We ran ωB97M-V//ωB97X-D3(BJ) on gaseous InH2(iPr) (name: dihydrido(isopropyl)indium) and found that its C 2p share of the orbital emptied by vertical ionization is 52 %, its H 1s share of the orbital emptied by vertical ionization is 27 %, its In 5p share of the orbital emptied by vertical ionization is 15 % and its root-mean-square radius of the orbital emptied by vertical ionization is 2.0 Å.